one added water molecule (whole or as two hydroxyls) in amorphous In-Ga oxide (In:Ga = 3:1), at a site beside a void where it rests at charge 0 as two hydroxyls, with O bonded to In at 2.17 Å, In at 2.21 Å, In at 2.23 Å, and O bonded to Ga at 1.86 Å, Ga at 2.17 Å, Fermi level at the conduction band minimum, against water vapour / DFT-r2SCAN (remark: a learned potential made the glass; not checked against measurements, and a related check on crystals missed; without dispersion; one site in one model) / charged-state formation energy (q = 0) -0.72 eV
CH3CH2CH2 adsorbed on Mo/Si-terminated tetragonal MoSi2(110) / RPBE//rev-vdW-DF2 (remark: the same calculation in rev-vdW-DF2 missed its lab check) / formation energy w.r.t. CH4(g) + H2(g) 2.49 eV
H adatom on Mo(110) already carrying 8.9 Cl atoms/nm², 1.12 nm² surface supercell / optB88-vdW//rev-vdW-DF2 (remark: the same calculation in rev-vdW-DF2 missed its lab check on clean surfaces; the layer rearranges into a higher form than its reference, and a lower one may exist) / ΔE_form, H2(g) reference -0.14 eV / ΔΔE_ads vs. clean surface (positive = weaker binding) 0.53 eV
interstitial Cl in amorphous InGaZnO4 (cooled at 270 K/ps), at a site where it rests at charge -1 as a chloride ion, with Cl bonded to Zn at 2.34 Å, In at 2.53 Å, Fermi level at the conduction band minimum, against ½Cl2 / HSE06 (relaxed in HSE06) (remark: a learned potential made the glass; not checked against measurements; one site in one model) / charged-state formation energy (q = -1) -1.16 eV
COH(ads) on O-precovered Ru(0001) with an O areal density of 9.8 × 10^14 cm⁻², 1.02 nm² surface supercell / optB88-vdW//rev-vdW-DF2 (remark: the same calculation in rev-vdW-DF2 missed its lab check on clean surfaces) / reaction energy to form it from the gases CH4, H2O and H2 1.32 eV / ΔΔE_ads vs. clean surface (positive = weaker binding) 0.44 eV
adsorbed CH3O on the Ni-terminated (100) surface of δ-Ni2Si (axis convention b < a < c) / optB88-vdW//rev-vdW-DF2 (remark: the same calculation in rev-vdW-DF2 missed its lab check) / reaction energy to form it from the gases CH4, H2O and H2 0.23 eV
Ir(CO)2* on Ir(111) / optB88-vdW//rev-vdW-DF2 (remark: the same calculation in rev-vdW-DF2 missed its lab check) / formation energy relative to Ir(s), CH4(g), H2O(g) and H2(g) 2.64 eV
AlF2* on Rh(211) / RPBE//rev-vdW-DF2 (remark: the same calculation in rev-vdW-DF2 missed its lab check) / formation energy referenced to solid Al and gas-phase HF and H2 -3.79 eV
O vacancy near the amorphous Al2O3/amorphous InGaZn4O7 interface, interface 2, depth 3.8 Å into a-InGaZn4O7, CN(Ga) = 1, CN(In) = 1, CN(Zn) = 1, Fermi energy at the a-InGaZn4O7 VBM, molecular O2 as reference / HISS (remark: one site in one model; the defect moves or rebonds away from this site; a nearby site is lower; a lower state of another sort isn't counted; not converged with the cell's size; a lower structure may be missing; not checked against measurements) / ΔHf (q = +2) -0.57 eV
F on O's site in amorphous In-Ga-Zn oxide (In:Ga:Zn = 2:3:1), at an O site originally bonded to Ga at 1.84 Å, Ga at 1.87 Å, In at 2.07 Å, Fermi level at the conduction band minimum, against ½F2 and ½O2 / DD-PBE0 (remark: a learned potential made the glass; not checked against measurements; one site in one model) / charged-state formation energy (q = +1) 0.07 eV
EtCp adsorbed on Al/Ir-terminated IrAl(110) / rev-vdW-DF2 (remark: this method missed its lab check) / formation energy w.r.t. CH4(g) + H2(g) 5.65 eV
CH2CCHCCH2 on the silicon-terminated PtSi(011) surface, Miller index referred to axes b < a < c / optB88-vdW//rev-vdW-DF2 (remark: the same calculation in rev-vdW-DF2 missed its lab check) / formation energy w.r.t. CH4(g) + H2(g) 5.39 eV
F on O's site in amorphous In-Ga-Zn oxide (In:Ga:Zn = 5:1:3), at an O site originally bonded to Ga at 1.79 Å, Zn at 1.88 Å, In at 2.10 Å, Fermi level at the conduction band minimum, against ½F2 and ½O2 / DD-PBE0 (remark: a learned potential made the glass; not checked against measurements; one site in one model; includes a lasting rearrangement of the glass) / charged-state formation energy (q = -1) 0.68 eV
CH2CHCH2 adsorbed on the Si-precovered (12.8 nm⁻²), Co/Si-terminated (100) surface of CoSi, 1.17 nm² surface supercell / RPBE//rev-vdW-DF2 (remark: the same calculation in rev-vdW-DF2 missed its lab check on clean surfaces; the surface itself rearranges) / formation energy w.r.t. CH4(g) + H2(g) 3.01 eV / ΔΔE_ads vs. clean surface (positive = weaker binding) 0.12 eV
F on O's site in amorphous In2O3, at an O site originally bonded to In at 2.12 Å, In at 2.15 Å, In at 2.17 Å, In at 2.47 Å, Fermi level at the conduction band minimum, against ½F2 and ½O2 / DFT-HSE06 (remark: a learned potential made the glass; not checked against measurements; one site in one model) / charged-state formation energy (q = +1) -1.61 eV
Al(acac)(CH3) adsorbed on Pt(111), acac: acetylacetonate / rev-vdW-DF2 (remark: this method missed its lab check) / formation energy relative to Al(s), CH4(g), H2O(g) and H2(g) 1.61 eV